DFT results

According to r2SCAN meta-GGA, Sr2In2O5 [C2/m] has a calculated smallest direct gap of 2.51 eV.